Simulation summary

Within HSE06, As on Si's site in beta-Si3N4 (space group P63/m) (charge -2, spin 1/2, about C1 symmetry, nucleus: N with 3 Si at 1.72 to 1.75 Å, 3.06 Å from the atom with the most spin) (remark: this charge is never the stable one) is found to have an a_iso(¹⁴N) of 5.79 MHz, a nitrogen-14 anisotropic hyperfine parameter (A∥ − a)/2 of 1.86 MHz, a CQ(¹⁴N) of -2.42 MHz, a ηQ of 0.17, a net unpaired spin inside the atomic Voronoi polyhedron of 0.048 electrons and an integrated s spin density inside the atomic PAW sphere of 0.002 electrons.

A vacancy of Al in wurtzite AlN (space group P63mc) (charge 0, spin 3/2, about C3v symmetry, nucleus: N with 3 Al at 1.86 to 1.88 Å, with the most spin, mean of 3 alike) was studied in PBEsol on HSE06 geometries, where its a_iso(¹⁴N) equals 7.54 MHz, its nitrogen-14 anisotropic hyperfine parameter (A∥ − a)/2 equals 9.31 MHz, its CQ(¹⁴N) equals 4.00 MHz and its net unpaired spin inside the atomic Voronoi polyhedron equals 0.630 electrons.